{"compound": "LiCd2InTe4", "space_group": "#31", "system": "light: lamp, lifetime: 1, gap: HSE06, bands: semilocal", "method": "a photovoltaic cell's simulation (drift-diffusion, with HSE06's gap and AMSET on r2SCAN's bands)", "photovoltaic efficiency η under lamplight [%]": 29.4, "Voc (lamp illumination) [V]": 0.82, "J_sc/P_in under the lamp [mA/W]": 462, "fill factor under lamp illumination [%]": 77}